{"formula": "HoRuSi", "sg": "Pnma", "xc": "r2SCAN meta-GGA", "density [g/cm³]": 9.27, "energy above competing phases [meV/atom]": -20, "states at Fermi level [per eV per atom]": 0.75}
{"formula": "Cs2WO4", "sg": "Pnma", "xc": "r2SCAN meta-GGA", "volume [Å³/atom]": 23}
{"formula": "SrThPt2", "sg": "Pmmn", "xc": "r2SCAN+rVV10", "calculated band gap [eV]": 0.0}
{"formula": "AlGaIn2As4 on AlGaAsSb at +0% strain, cation first", "xc": "GGA-PBEsol", "size of the barrier's strain [%]": 0.408}